When Fe3O2Br5 in Cm, #8 is calculated with r2SCAN+U+rVV10, the largest local moment is 3.50 Bohr magnetons, the saturation magnetic polarisation J_s is 0.00 T and the lowest energy among non-FM spin configurations, referenced to FM is -271 meV per magnetic atom.

When Ca5Fe3O12 in P-1 is calculated with r2SCAN+U (remark: the magnetic order is undecided), the largest local moment is 3.27 Bohr magnetons, the saturation magnetic polarisation J_s is 0.61 T, the absolute value of the spin polarization at E_F is 29 % and the lowest energy among non-FM spin configurations, referenced to FM is 1 meV per magnetic atom.

When ZnNiCo3O8 in P-1, #2 is calculated with r2SCAN+U (remark: the magnetic order is undecided), the largest local moment is 0.98 Bohr magnetons, the saturation magnetic polarisation J_s is 0.09 T and the lowest energy among non-FM spin configurations, referenced to FM is 0.0 meV per magnetic atom.

When Sc2MnCo3 in R-3m, #166 is calculated with r²SCAN, the largest local moment is 3.18 Bohr magnetons, the saturation magnetic polarisation J_s is 0.86 T, the absolute value of the spin polarization at E_F is 39 % and the lowest energy among non-FM spin configurations, referenced to FM is 118 meV per magnetic atom.

When BaEuO2 in R-3m is calculated with r²SCAN (remark: the magnetic order is undecided), the largest local moment is 6.56 Bohr magnetons, the saturation magnetic polarisation J_s is 1.09 T, the absolute value of the spin polarization at E_F is 83 % and the lowest energy among non-FM spin configurations, referenced to FM is 1 meV per magnetic atom.

When TlFe3Te3 in P63/m, #176 is calculated with r²SCAN, the largest local moment is 2.41 Bohr magnetons and the saturation magnetic polarisation J_s is 0.43 T.

When Cs2Cr2Cl5F in Cc is calculated with r2SCAN+U, the largest local moment is 3.10 Bohr magnetons, the saturation magnetic polarisation J_s is 0.00 T and the lowest energy among non-FM spin configurations, referenced to FM is -10 meV per magnetic atom.

When UPtGa2 in Cmcm, #63 is calculated with PBE, the largest local moment is 2.09 Bohr magnetons, the saturation magnetic polarisation J_s is 0.00 T, the absolute value of the spin polarization at E_F is 0.0 % and the lowest energy among non-FM spin configurations, referenced to FM is -11 meV per magnetic atom.

We ran PBE on GdNi2Ge2 in I4/mmm, #139 and found that its largest local moment is 7.00 Bohr magnetons, its saturation magnetic polarisation J_s is 0.00 T, its absolute value of the spin polarization at E_F is 0.0 % and its lowest energy among non-FM spin configurations, referenced to FM is -2 meV per magnetic atom.

When Ac2CoMnO6 in P4/mmm is calculated with r2SCAN+U, the largest local moment is 3.09 Bohr magnetons, the saturation magnetic polarisation J_s is 0.57 T, the absolute value of the spin polarization at E_F is 100 % and the lowest energy among non-FM spin configurations, referenced to FM is 33 meV per magnetic atom.

When MgMn6Zn2Sn4 in Amm2, #38 is calculated with r²SCAN (remark: the magnetic order is undecided), the largest local moment is 3.71 Bohr magnetons, the saturation magnetic polarisation J_s is 0.00 T, the absolute value of the spin polarization at E_F is 0.0 % and the lowest energy among non-FM spin configurations, referenced to FM is -3.5 meV per magnetic atom.

When La2Fe2Cl in P63/mmc, #194 is calculated with r²SCAN, the largest local moment is 2.24 Bohr magnetons, the saturation magnetic polarisation J_s is 0.00 T, the absolute value of the spin polarization at E_F is 0.0 % and the lowest energy among non-FM spin configurations, referenced to FM is -31 meV per magnetic atom.

When RbK2FeF6 in Fm-3m, #225 is calculated with r2SCAN+U (remark: the magnetic order is undecided), the largest local moment is 4.09 Bohr magnetons, the saturation magnetic polarisation J_s is 0.32 T and the lowest energy among non-FM spin configurations, referenced to FM is 0.0 meV per magnetic atom.

When Ni2(PO4)Cl in I41/amd, #141 is calculated with r2SCAN+U, the largest local moment is 1.67 Bohr magnetons, the saturation magnetic polarisation J_s is 0.00 T and the lowest energy among non-FM spin configurations, referenced to FM is -17.3 meV per magnetic atom.

When Mg2TcO4 in Imm2, #44 is calculated with r²SCAN, the largest local moment is 1.39 Bohr magnetons, the saturation magnetic polarisation J_s is 0.00 T and the lowest energy among non-FM spin configurations, referenced to FM is -106 meV per magnetic atom.

We ran PBE on orthorhombic dicobalt phosphide and found that its largest local moment is 0.24 Bohr magnetons, its saturation magnetic polarisation J_s is 0.13 T, its absolute value of the spin polarization at E_F is 43 % and its lowest energy among non-FM spin configurations, referenced to FM is 1 meV per magnetic atom.

We ran r²SCAN on GdSc2B6 in C2/m and found that its largest local moment is 7.00 Bohr magnetons, its saturation magnetic polarisation J_s is 0.87 T, its absolute value of the spin polarization at E_F is 2 % and its lowest energy among non-FM spin configurations, referenced to FM is 11 meV per magnetic atom.

When LiRh2OsO6 in Pmn21, #31 is calculated with r²SCAN, the largest local moment is 0.46 Bohr magnetons, the saturation magnetic polarisation J_s is 0.11 T, the absolute value of the spin polarization at E_F is 99 % and the lowest energy among non-FM spin configurations, referenced to FM is 12 meV per magnetic atom.

We ran r²SCAN on stannite Cu2MnSnSe4 in I-42m and found that its largest local moment is 4.26 Bohr magnetons and its saturation magnetic polarisation J_s is 0.00 T.

When Fe4As3P2S3 in P1, #1 is calculated with r²SCAN, the largest local moment is 1.15 Bohr magnetons, the saturation magnetic polarisation J_s is 0.00 T and the lowest energy among non-FM spin configurations, referenced to FM is -14 meV per magnetic atom.

We ran r2SCAN+U on CrO(AsO4) in P4/n, #85 and found that its largest local moment is 0.83 Bohr magnetons, its saturation magnetic polarisation J_s is 0.14 T and its lowest energy among non-FM spin configurations, referenced to FM is 1 meV per magnetic atom.

We ran r²SCAN on Mg2Mn4As3 in P4/nmm, #129 (remark: the magnetic order is undecided) and found that its largest local moment is 4.12 Bohr magnetons, its saturation magnetic polarisation J_s is 0.00 T, its absolute value of the spin polarization at E_F is 0.0 % and its lowest energy among non-FM spin configurations, referenced to FM is -103 meV per magnetic atom.

When FeTiO3 (iron(II) titanate) in C2/c, #15 is calculated with r2SCAN+U, the largest local moment is 3.35 Bohr magnetons, the saturation magnetic polarisation J_s is 0.00 T and the lowest energy among non-FM spin configurations, referenced to FM is -7 meV per magnetic atom. Experiment gives FeTiO3 (ilmenite, R-3) an ordered moment of 4 μB (for Fe).

When NaFeN in P42/mmc, #131 is calculated with r²SCAN, the largest local moment is 2.65 Bohr magnetons, the saturation magnetic polarisation J_s is 0.00 T, the absolute value of the spin polarization at E_F is 0.0 % and the lowest energy among non-FM spin configurations, referenced to FM is -250 meV per magnetic atom.

We ran r²SCAN on ZnMn2F6 in Pbcn, #60 and found that its largest local moment is 4.21 Bohr magnetons, its saturation magnetic polarisation J_s is 0.00 T and its lowest energy among non-FM spin configurations, referenced to FM is -17 meV per magnetic atom.

We ran PBE on Gd5Mo2O12 in C2/m and found that its largest local moment is 6.80 Bohr magnetons, its saturation magnetic polarisation J_s is 0.00 T and its lowest energy among non-FM spin configurations, referenced to FM is -6 meV per magnetic atom.

We ran PBE on C15 PuMn2 and found that its largest local moment is 4.65 Bohr magnetons, its saturation magnetic polarisation J_s is 0.21 T and its absolute value of the spin polarization at E_F is 75 %.

When RaSrCrSbO6 in F-43m, #216 is calculated with r²SCAN, the largest local moment is 2.44 Bohr magnetons, the saturation magnetic polarisation J_s is 0.00 T and the lowest energy among non-FM spin configurations, referenced to FM is -5.7 meV per magnetic atom.

When YbPt in Pnma, #62 is calculated with r²SCAN, the largest local moment is 0.41 Bohr magnetons, the saturation magnetic polarisation J_s is 0.00 T, the absolute value of the spin polarization at E_F is 0.0 % and the lowest energy among non-FM spin configurations, referenced to FM is -1 meV per magnetic atom.

We ran r²SCAN on CsKFe2O4 in I-4 and found that its largest local moment is 3.49 Bohr magnetons, its saturation magnetic polarisation J_s is 0.00 T and its lowest energy among non-FM spin configurations, referenced to FM is -468 meV per magnetic atom.

We ran r²SCAN on CsCr5Te2S6 in C2/m, #12 and found that its largest local moment is 2.81 Bohr magnetons, its saturation magnetic polarisation J_s is 0.57 T and its lowest energy among non-FM spin configurations, referenced to FM is 0.0 meV per magnetic atom.

We ran PBE on Ba2Mn2NiSb4 in P4mm, #99 and found that its largest local moment is 3.78 Bohr magnetons, its saturation magnetic polarisation J_s is 0.00 T, its absolute value of the spin polarization at E_F is 0.0 % and its lowest energy among non-FM spin configurations, referenced to FM is -261 meV per magnetic atom.